compound  space group  case  method  remark  ionization energy [eV]
monoclinic ordered Sn0.5Ge0.25Si0.25  No. 11  (001)-oriented surface, 20.9 Å layer with hydrogen surface passivation  r²SCAN+rVV10  -  4.52
rhombohedral ordered Mg0.5Cd0.5Te  No. 160  (11-20)-oriented surface, 4.6-Å-thick slab  DFT (LDA)  -  5.83
WMoS3Se  -  nanosheet  MS1  doubtful  5.55
trigonal Ca2SnTe3  No. 164  (11-20)-oriented surface, 8.9-Å-thick slab  DFT (PBEsol)  -  4.38
monoclinic Pb3SnSe4  No. 12  (010)-oriented surface, 4.3-Å-thick slab  HISS+SOC  -  5.30
ilmenite-type ZnGeO3  -  (10-11)-oriented surface, 16.5-Å-thick slab  DFT (LDA)  -  7.06
tetragonal BeAg2I4  No. 121  (101)-oriented surface, 16.7-Å-thick slab  SCAN+rVV10  -  6.30
Sr2CrN3  P-1  (001) surface, 12.1 Å film  DFT (PBEsol)  -  3.37
tetragonal ZnCN2  No. 122  (110)-oriented surface, 9.3-Å-thick slab  HISS  -  7.42
Pd2GeO6  -  neutral oxygen vacancy defect (next to 3 Pd) in a sheet, 27 atoms/cell  HISS  doubtful  8.97
rhombohedral ZrBrCl  No. 160  nanosheet, 3 layers thick  r²SCAN+D3(BJ)  doubtful  4.20
trigonal YScCu2O4  No. 164  (11-20)-oriented surface, 5.0-Å-thick slab  DFT (LDA)  -  4.31
monoclinic SnTeS4  No. 12  nanosheet, 5 layers thick  r²SCAN+D3(BJ)  doubtful: the cell may not be fully relaxed  5.99
monoclinic TaIrO4  No. 12  (100)-oriented surface, 11.9-Å-thick slab  r²SCAN+D3(BJ)-ATM  -  6.56
monoclinic InGa5Te4S2  No. 8  nanosheet, 3 layers thick  BEEF-vdW  doubtful  5.48
trigonal CrSeBr  No. 156  nanosheet, 3 layers thick  rMS-RPBEl  doubtful  4.65
cubic Rb2MnHgCl6  No. 225  (100)-oriented surface, 7.2-Å-thick slab  HISS  not the ground state; doubtful: the run may have ended in a false, metastable or unconverged electronic or spin state  6.73
tetragonal GaMoO4F  No. 129  (100)-oriented surface, 10.2-Å-thick slab  DFT (r2SCAN)  -  8.28
SrBiO2Cl  P21/m  (010) surface, 4.2 Å film  r²SCAN+D4  -  6.00
AuTlS2  P4/mbm  (100) surface, 11.1 Å film  r²SCAN+SOC  -  5.26
monoclinic SrCuNiF6  No. 5  (100)-oriented surface, 5.4-Å-thick slab  HISS  -  9.47
monoclinic Ge5Si  No. 12  (110)-oriented surface, 7.6 Å layer with hydrogen surface passivation  DFT (r2SCAN)  -  4.97
monoclinic LiSeAsS  No. 8  (010)-oriented surface, 5.3-Å-thick slab  DFT (PBEsol)  -  5.23
orthorhombic AgGaS2  No. 31  (100)-oriented surface, 3.9-Å-thick slab  DFT (PBEsol)  -  5.58